Simulation summary

When the reaction O-H* + Ru(EtCp)(dmpd) → O-Ru(EtCp)* + Hdmpd (Ru(EtCp)(dmpd) = (2,4-dimethylpentadienyl)(ethylcyclopentadienyl)ruthenium) at a full inhibitor layer of bis(dimethylamino)dimethylsilane (bound by SiMe2(NMe2)2 + H* → SiC4H12N* + C2H7N; 2.1 per nm²) on amorphous SiO2 with 4.1 OH per nm² (1.45 nm² cell, gas at 10 Pa) is calculated with transition-state theory on ωB97M-V//r2SCAN+rVV10 (remark: not checked against measurements; one patch of a glass that a learned potential made; the slab has a lower form; with estimated vibrations), the log10 of the site-normalised net rate (s⁻¹) at 150 °C, parallel reactions not considered is -12.7, the log10 of the site-normalised net rate (s⁻¹) at 250 °C, parallel reactions not considered is -9.3 and the log10 of the site-normalised net rate (s⁻¹) at 350 °C, parallel reactions not considered is -7.0.

We ran transition-state theory on optB88-vdW//r2SCAN+rVV10 on the reaction HfCl4 → HfCl3* + Cl* at a full inhibitor layer of acetylacetone (enol) (bound by Hacac → C5H7O2* + ½ H2; 2.7 per nm²), less one molecule per cell, on clean W(110) surface (surface cell area 1.48 nm², p = 10 Pa) (remark: not checked against measurements; the product can fall back, so it assumes a further step that takes 1 s; with estimated vibrations) and found that its log10 of the site-normalised net rate (s⁻¹) at 150 °C, parallel reactions not considered is -1.2, its log10 of the site-normalised net rate (s⁻¹) at 250 °C, parallel reactions not considered is -0.9 and its log10 of the site-normalised net rate (s⁻¹) at 350 °C, parallel reactions not considered is -0.7.

We ran transition-state theory on r2SCAN+rVV10 on the reaction Ru(tmm)(CO)3 → Ru(tmm)(CO)2* + CO (Ru(tmm)(CO)3 = tricarbonyl(trimethylenemethane)ruthenium) at a full inhibitor layer of (dimethylamino)trimethylsilane (bound by SiMe3(NMe2) + H* → SiC3H9* + C2H7N; 2.7 per nm²) on amorphous Al2O3 surface with an OH density of 7.2 nm⁻² (surface cell area 1.11 nm², p = 10 Pa) (remark: not checked against measurements; a higher saddle may lie on the way; from a constrained structure, not a true saddle; one patch of a glass that a learned potential made; the slab has a lower form; with estimated vibrations) and found that its log10 of the site-normalised net rate (s⁻¹) at 150 °C, parallel reactions not considered is -31.8, its log10 of the site-normalised net rate (s⁻¹) at 250 °C, parallel reactions not considered is -25.7 and its log10 of the site-normalised net rate (s⁻¹) at 350 °C, parallel reactions not considered is -21.6.

We ran transition-state theory on HSE06-D3(BJ)//r2SCAN+rVV10 on the reaction N-H* + SiMe(NMe2)3 → N-SiMe(NMe2)2* + HNMe2 (SiMe(NMe2)3 = tris(dimethylamino)(methyl)silane) on amorphous Si3N4 with 4.3 NH2 and 4.3 NH per nm² (1.16 nm² cell, gas at 10 Pa) (remark: r2SCAN+rVV10 missed its lab check on sticking probabilities; its edge-sharing tetrahedra may be unusually reactive; one patch of a glass that a learned potential made; the slab has a lower form) and found that its log10 of the site-normalised net rate (s⁻¹) at 150 °C, parallel reactions not considered is -12.9, its log10 of the site-normalised net rate (s⁻¹) at 250 °C, parallel reactions not considered is -11.2, its log10 of the site-normalised net rate (s⁻¹) at 350 °C, parallel reactions not considered is -9.9 and its log10 of the site-normalised net rate (s⁻¹) at 450 °C, parallel reactions not considered is -9.1.